Calculated properties

parallel bilayer of CdI2 in AbC CaB stacking, sites lettered from the bottom, anions in capitals
functional: rev-vdW-DF2
remark: not checked against measurements; sensitive to the choice of valence shells
E − E(AbC AbC): 76.96 meV per unit cell
interlayer separation measured between the facing planes of atoms: 4.145 angstrom

parallel bilayer of CdI2-type CaCl2 midway between AbC AbC and AbC BcA stacking, sites lettered from the bottom, anions in capitals
functional: optB86b-vdW
remark: not checked against measurements
E − E(AbC AbC): 10.84 meV per unit cell
interlayer separation measured between the facing planes of atoms: 3.077 angstrom

a bilayer of SnSSe (S-Sn-Se from the bottom) on ZrS2 with its upper layer shifted 1/6 of the cell's long diagonal from AbC CaB stacking, sites lettered from the bottom, anions in capitals, strained to a common lattice, AbC AbC is at 1/3
functional: r²SCAN+rVV10
remark: not checked against measurements
E − E(AbC AbC): 49.33 meV per unit cell
interlayer separation measured between the facing planes of atoms: 3.379 angstrom
electrostatic potential of the top vacuum region relative to the bottom one: 365.9 mV